Computed values

HSE06 ΔSCF on r2SCAN geometries gives an In atom (neighbours O at 2.01, 2.13, 2.15 and 2.20 Å; H at 1.88 Å; nearest metal Ga at 3.07 Å; 1.88 Å from the defect) at an O vacancy holding one H (charge -1; as H on metal; the missing O was bonded to 2 In and 1 Zn; nearest metals In at 1.9 Å, In at 2.0 Å, In at 2.6 Å, Ga at 3.2 Å and Ga at 3.3 Å) in amorphous InGaZnO₄ cooled from the melt at 270 K/ps (remark: not checked against measurements; a learned potential made the glass; metals trap two of the electrons, and in HSE06 such forms are almost never as stable as charge +1; includes a lasting rearrangement of the glass; without the cell's charged background, about 0.2 eV higher per unit of positive charge) an In 3d BE shift vs. mean In BE of the defect-free film of 0.06 eV.